[DFT-r2SCAN] Sm2OSeF2 [P63/m]: electron mass (in the ab plane) = 2.8 m_e, electron mass (along c) = 0.70 m_e
[r²SCAN+rVV10] C8H7Br3N2O3 [P-1]: electron mass (at 10° from a) = 2.2 m_e, electron mass (at 10° from c) = 4.6 m_e, electron mass (at 4° from the normal to the ac plane) = 22 m_e
[r²SCAN+rVV10] TaNa3SeS3 [R3m]: electron mass (in the ab plane) = 2.8 m_e, electron mass (along c) = 2.8 m_e
[DFT-r2SCAN] PdGd2BaO5 [P4/mbm]: electron mass (in the ab plane) = 4.5 m_e, electron mass (along c) = 2.1 m_e
[r²SCAN+U] MgCrTiP3O12 [R3c]: electron mass (in the ab plane) = 43 m_e, electron mass (along c) = 30 m_e
[DFT-r2SCAN] AgMgInF6 [P42nm]: electron mass (in the ab plane) = 0.53 m_e, electron mass (along c) = 0.52 m_e
[r²SCAN+U] VNb4MgO12 [P1]: electron mass (at 14° from [011]) = 1.4 m_e, electron mass (at 7° from the normal to the bc plane) = 2.9 m_e, electron mass (at 22° from the normal to the ac plane) = 3.8 m_e
[DFT-r2SCAN] La2ScVS6 [P21/c]: electron mass (along b) = 0.79 m_e, electron mass (at 3° from the normal to the ab plane) = 0.89 m_e, electron mass (at 3° from a) = 1.9 m_e
[r²SCAN+rVV10] Na4CdP2 [R-3m]: electron mass (in the ab plane) = 0.29 m_e, electron mass (along c) = 0.17 m_e
[r²SCAN+rVV10] PtI2Cl2 [Cmmm]: electron mass (along c) = 0.34 m_e, electron mass (along a) = 0.54 m_e, electron mass (along b) = 0.55 m_e
[DFT-r2SCAN] V4Ba3O13 [C2/c]: electron mass (at 11° from c) = 18 m_e, electron mass (at 11° from the normal to the bc plane) = 40 m_e
[r²SCAN+rVV10] K3FrH4 [I4/mmm]: electron mass (in the ab plane) = 0.54 m_e, electron mass (along c) = 0.52 m_e
[r²SCAN+U+rVV10] InNiKCl6 [P312]: electron mass (in the ab plane) = 23 m_e, electron mass (along c) = 14 m_e
[r²SCAN+rVV10] C2H4N5NaO6 [C2/c]: electron mass (at 5° from the normal to the bc plane) = 3.4 m_e, electron mass (at 5° from c) = 22 m_e, electron mass (along b) = 42 m_e
[r²SCAN+U] VZr11O24 [Pmm2]: electron mass (along a) = 2.5 m_e, electron mass (along c) = 9.2 m_e
[DFT-r2SCAN] Tb(HCO2)3 [R3m]: electron mass (in the ab plane) = 1.2 m_e, electron mass (along c) = 1.6 m_e
[r²SCAN+U] MnBiF5 [C2/c]: electron mass (at 3° from c) = 0.72 m_e, electron mass (at 3° from the normal to the bc plane) = 1.2 m_e, electron mass (along b) = 1.9 m_e
[r²SCAN+rVV10] SrBaTeS [R3m]: electron mass (in the ab plane) = 0.40 m_e, electron mass (along c) = 0.43 m_e
[r²SCAN+rVV10] POF [P21]: electron mass (along b) = 0.78 m_e, electron mass (at 6° from c) = 2.4 m_e, electron mass (at 6° from the normal to the bc plane) = 12 m_e
[DFT-r2SCAN] Mg2TiO4 [C2]: electron mass (at 6° from [10−1]) = 4.9 m_e, electron mass (at 26° from the normal to the ab plane) = 13 m_e, electron mass (along b) = 15 m_e
[DFT-r2SCAN] ZnHgBa2O2Se2 [P3m1]: electron mass (in the ab plane) = 0.17 m_e, electron mass (along c) = 0.63 m_e
[r²SCAN+U] ramsdellite MnO2: electron mass (along b) = 1.5 m_e, electron mass (along c) = 4.3 m_e, electron mass (along a) = 12 m_e
[DFT-r2SCAN] AlGaO3 [Pna21]: electron mass (along b) = 0.35 m_e, electron mass (along a) = 0.35 m_e, electron mass (along c) = 0.37 m_e
[DFT-r2SCAN] YAg2ScS4 [P2/m]: electron mass (along b) = 0.83 m_e, electron mass (at 3° from a) = 1.4 m_e, electron mass (at 3° from the normal to the ab plane) = 6.5 m_e
[DFT-r2SCAN] Zr4O5N2 [P1]: electron mass (at 3° from [1−10]) = 0.78 m_e, electron mass (at 7° from the normal to the ab plane) = 0.96 m_e, electron mass (at 6° from [110]) = 1.3 m_e
[DFT-r2SCAN] TlRb3Te2O8 [P-3m1]: electron mass (in the ab plane) = 0.56 m_e, electron mass (along c) = 0.97 m_e
[r²SCAN+U] Na4CoPd3O8 [C2/m]: electron mass (at 18° from [101]) = 0.50 m_e, electron mass (at 20° from [10−1]) = 1.2 m_e, electron mass (along b) = 2.5 m_e
[DFT-r2SCAN] Ce2LaLiN4 [Cmcm]: electron mass (along a) = 1.2 m_e, electron mass (along b) = 1.6 m_e, electron mass (along c) = 2.1 m_e
[r²SCAN+rVV10] BeGeBr4 [Cmcm]: electron mass (along a) = 0.21 m_e, electron mass (along c) = 1.3 m_e, electron mass (along b) = 8.5 m_e
[r²SCAN+rVV10] C14H18N2O5Zn [C2/c]: electron mass (along c) = 2.1 m_e, electron mass (normal to the bc plane) = 18 m_e
[r²SCAN+rVV10] C6H8N2O3 [P-1]: electron mass (at 25° from [111]) = 4.2 m_e, electron mass (at 13° from [1−1−1]) = 6.6 m_e, electron mass (along [1−11]) = 24 m_e
[r²SCAN+rVV10] HoI2Br [C2/m]: electron mass (at 11° from a) = 0.79 m_e, electron mass (along b) = 1.1 m_e, electron mass (at 11° from the normal to the ab plane) = 1.7 m_e